First-principles data

1. tetragonal BeCd<sub>3</sub>S<sub>4</sub> in I-42m, uniaxial strain ε = +2% along [110]: HSE06 calculated E<sub>gap</sub> 2.67 eV
2. tetragonal carbon diselenide in P4<sub>2</sub>/mnm: TASK (remark: doubtful) hole conductivity effective mass (directional harmonic mean) 1.184 m₀
3. NbPt4Se8Te2 in P3m1: rVV10 density of states within about 0.4 eV of the Fermi energy 0.390 states/eV per atom
4. trigonal CaTiSeO<sub>6</sub> in P312: r2SCAN volume 12.1 Å3/atom
5. orthorhombic TiNi<sub>3</sub>Al<sub>5</sub> in Imm2: PBEsol density of states within about 0.2 eV of the Fermi energy 0.581 states/eV per atom
6. cubic Ru<sub>2</sub>FeAl in Fm-3m, (110) plane strained biaxially by +1.6%: PBEsol (remark: not the ground state) volume 13.1 Å3/atom
7. tetragonal Co<sub>8</sub>Pt in I4/mmm, uniaxial strain ε = +0.5% along [110]: PBEsol calculated E<sub>gap</sub> 0.00 eV
8. B2 NiMn in Pm-3m, +1% biaxial strain in the (001) plane, other dimensions held: OFR2 calculated E<sub>gap</sub> 0.00 eV [experiment: unstrained NiMn (L1_0, P4/mmm): band gap 0 eV (a metal, no gap)]
9. monoclinic In<sub>5</sub>GaAs<sub>2</sub>Sb<sub>4</sub> in Cm, (010) plane strained biaxially by +0.5%: optPBE-vdW E<sub>strained</sub> − E<sub>unstrained</sub> 0.389 meV atom⁻¹, direction-averaged in-plane stress σ<sub>ip</sub> (positive for tension) 0.393 GPa
10. MgW5Se8 in F-43m: LDA volume 20.7 Å3/atom
11. Zr<sub>2</sub>InN MAX phase, uniaxial strain ε = +0.5% along [0001]: HISS volume 17.2 Å3/atom
12. trigonal Sr<sub>2</sub>NiPtO<sub>6</sub> in P-3m1: WC hole conductivity effective mass (directional harmonic mean) 2.562 m₀
13. orthorhombic TaRu in Cmcm: r2SCAN density ρ 14.55 g cm⁻³, average nearest-neighbor distance 2.521 angstrom, cell length a 3.035 angstrom, b lattice parameter 9.758 angstrom, unit-cell edge length c 4.346 angstrom, average distance from the Ru site to its 11 nearest neighbors 2.790 angstrom [experiment: TaRu (L1_0, P4/mmm): density 14.83 g/cm³]
14. cubic Y<sub>3</sub>Cr<sub>5</sub>O<sub>12</sub> in Ia-3d: LDA density of states within about 0.4 eV of the Fermi energy 0.406 states/eV per atom, near-E<sub>F</sub> spin polarization 95.52 %, max. atomic spin moment m<sub>s</sub> 2.840 μ_B
15. GaAl4As5 in I-4m2, +2% uniaxial strain along [110], other dimensions held: PBEsol calculated E<sub>gap</sub> 1.23 eV
16. tetragonal V<sub>4</sub>Ni<sub>3</sub>Co in P4/mmm: r2SCAN (remark: doubtful: it includes the strain energy of another functional's geometry) formation enthalpy 0.00 eV/atom